| formula | system | theory | remark | Fermi contact term of the ¹¹⁹Sn hyperfine interaction [MHz] | ¹¹⁹Sn dipolar hyperfine coupling T (A∥ = a_iso + 2T) [MHz] |
|---|---|---|---|---|---|
| tetragonal rutile O₂Sn | substitutional zinc on the tin site next to substitutional fluorine on the oxygen site, charge 0, spin 1/2, about Cs symmetry, nucleus: Sn with 6 O at 2.01 to 2.14 Å, 2.14 Å from the atom with the most spin | PBEsol on HSE06 geometries | the isotropic part lacks core polarization | 166 | 3.69 |
| baddeleyite-type HfO₂ | nitrogen interstitial next to substitutional tin on the hafnium site, charge +2, spin 1/2, about C1 symmetry, nucleus: Sn with 6 O at 2.03 to 2.29 Å, part of the defect, 3.3 Å from the atom with the most spin | r2SCAN on HSE06 geometries | the isotropic part lacks core polarization | -77.1 | -5.43 |